First-principles data

Crystal; Symmetry; Case; experiment; Theory; Remark; Result
Nb2MoN3; Cmcm, No. 63; neutral Nb vacancy (VNb), 36-atom cell; -; r2SCAN meta-GGA; -; mean density of states in a window of roughly ±0.4 eV centred on E_F 0.212 states/eV per atom
LiIn; Pm-3m; neutral N interstitial, 32-atom cell; -; DFT-LDA; -; mean density of states in a window of roughly ±0.4 eV centred on E_F 0.301 states/eV per atom
ZrSnSe4; C2/m; neutral Sn-on-Zr antisite, 36-atom cell; -; DFT-LDA; doubtful; mean density of states in a window of roughly ±0.4 eV centred on E_F 0.273 states/eV per atom
Ga3SbS4; I4/mmm, No. 139; As on the Sb site (AsSb), 1 in 4; -; LAK; -; mean density of states in a window of roughly ±0.4 eV centred on E_F 0.341 states/eV per atom
TaSnS2Se2; Pm, No. 6; neutral S-on-Se antisite (SSe) (next to 2 Sn and 1 Ta), 24-atom cell; -; r2SCAN+SOC; -; mean density of states in a window of roughly ±0.4 eV centred on E_F 0.305 states/eV per atom
monoclinic CoSb2; P21/c, No. 14; -; -; DFT (PBE); -; mean density of states in a window of roughly ±0.4 eV centred on E_F 0.309 states/eV per atom
SnSb2S2Te2; R-3m; neutral Te vacancy, 28-atom cell; -; r2SCAN meta-GGA; -; mean density of states in a window of roughly ±0.4 eV centred on E_F 0.358 states/eV per atom
Ti2SiGe; Pmmm; neutral Ti vacancy (site 2 of 2), under -1.2% of biaxial strain in the (100) plane (on the ordered crystal's own axes), 32-atom cell; -; r2SCAN meta-GGA; -; mean density of states in a window of roughly ±0.4 eV centred on E_F 0.609 states/eV per atom
Pt4SSe7; Pm, No. 6; -; -; DFT (PBEsol); -; mean density of states in a window of roughly ±0.4 eV centred on E_F 0.244 states/eV per atom
rock-salt TiN; Fm-3m, No. 225; O on the N site (ON), 1 in 16; -; r2SCAN meta-GGA; -; mean density of states in a window of roughly ±0.4 eV centred on E_F 0.399 states/eV per atom
ZrTaNbMo3C6; Pm, No. 6; -; -; DFT (PBEsol); -; mean density of states in a window of roughly ±0.4 eV centred on E_F 0.418 states/eV per atom
TiMoTe4; P-6m2; neutral Mo-on-Ti antisite, under +1.5% of biaxial strain in the (0001) plane, 24-atom cell; -; rev-vdW-DF2; -; mean density of states in a window of roughly ±0.4 eV centred on E_F 0.449 states/eV per atom
TiTaNbO6; C2/m, No. 12; neutral Ta vacancy (VTa) (site 2 of 2), 36-atom cell; -; DFT (PBEsol); -; mean density of states in a window of roughly ±0.4 eV centred on E_F 0.196 states/eV per atom
C49-TiSi2; -; Ge on the Si site (GeSi) (12-fold site), 25% Ge; -; SCAN; -; mean density of states in a window of roughly ±0.4 eV centred on E_F 0.270 states/eV per atom
WMoP2As2; Cm, No. 8; Te on the As site (TeAs) (5-fold site), 8.33% Te; -; DFT (PBEsol); -; mean density of states in a window of roughly ±0.4 eV centred on E_F 0.253 states/eV per atom
ZrGa2; Cmmm, No. 65; Zn on the Ga site (ZnGa) (site 2 of 3), 12.5% Zn; -; DFT (PBE); -; mean density of states in a window of roughly ±0.4 eV centred on E_F 0.413 states/eV per atom
NiFe; R-3m; -; Fe0.5Ni0.5 (alloy, Fm-3m): ordered moment 2.54 μB (single crystal, for Fe, 300 K, disordered, neutron scattering); DFT (PBE); -; "mean density of states in a window of roughly ±0.4 eV centred on E_F 1.017 states/eV per atom; spin polarization near E_F -57.44 %; largest atomic spin magnetic moment 2.608 μ_B"
L12 LuPd3; -; Li on the Pd site (LiPd), 1 in 24; -; DFT (PBEsol); doubtful; mean density of states in a window of roughly ±0.4 eV centred on E_F 0.392 states/eV per atom
Ga6N5P; P3m1, No. 156; Ge on the N site (GeN) (site 2 of 5), 1 in 15; -; r2SCAN meta-GGA; -; mean density of states in a window of roughly ±0.4 eV centred on E_F 0.100 states/eV per atom
CsCl-type ScAg; -; neutral Ag vacancy (VAg), 32-atom cell; -; r2SCAN meta-GGA; -; mean density of states in a window of roughly ±0.4 eV centred on E_F 0.855 states/eV per atom
1T-PtSe2; P-3m1; neutral Pt-on-Se antisite, 27-atom cell; -; DFT (PBEsol); -; mean density of states in a window of roughly ±0.4 eV centred on E_F 0.250 states/eV per atom
CsCl-type ScAl; -; Ti on the Sc site (TiSc), 1 in 16; -; DFT (PBEsol); -; mean density of states in a window of roughly ±0.4 eV centred on E_F 0.546 states/eV per atom
ScInZr2N4; R3m, No. 160; Cd on the In site (CdIn), 1 in 4; -; r2SCAN meta-GGA; -; mean density of states in a window of roughly ±0.4 eV centred on E_F 0.180 states/eV per atom
LaFeSi; P4/nmm; Zn substituting for Fe, 1 in 8; -; r2SCAN+rVV10; -; mean density of states in a window of roughly ±0.4 eV centred on E_F 0.685 states/eV per atom
Hf2ZrSTe4Se; Cm; -; -; optB88-vdW; -; mean density of states in a window of roughly ±0.4 eV centred on E_F 0.214 states/eV per atom
fluorite-type CoSi2; Fm-3m; neutral Si-on-Co antisite, 24-atom cell; -; DFT (PBE); -; mean density of states in a window of roughly ±0.4 eV centred on E_F 0.264 states/eV per atom
Be3La2As3P; Amm2, No. 38; -; -; DFT (PBE); -; mean density of states in a window of roughly ±0.4 eV centred on E_F 0.212 states/eV per atom
Ir4In5Ga3; P-43m; -; -; vdW-DF-C09; -; mean density of states in a window of roughly ±0.4 eV centred on E_F 0.443 states/eV per atom
phi-AgIn2; I4/mcm, No. 140; -; -; DFT (PBE); -; mean density of states in a window of roughly ±0.4 eV centred on E_F 0.385 states/eV per atom
umangite (Cu3Se2); -; -; -; DFT-LDA; -; mean density of states in a window of roughly ±0.4 eV centred on E_F 0.562 states/eV per atom
NiS; P-3m1; neutral S-on-Ni antisite, 36-atom cell; -; DFT (PBE); -; mean density of states in a window of roughly ±0.4 eV centred on E_F 0.744 states/eV per atom
Si6C5Ge; P1, No. 1; neutral Si vacancy (VSi) (site 4 of 6), 24-atom cell; -; DFT (PBE); -; mean density of states in a window of roughly ±0.4 eV centred on E_F 0.153 states/eV per atom